Calculated properties

| compound | space group | theory | calculated band gap [eV] |
|---|---|---|---|
| Bi2S2ICl | Pmm2 | hybrid DFT (HSE06) | 1.9 |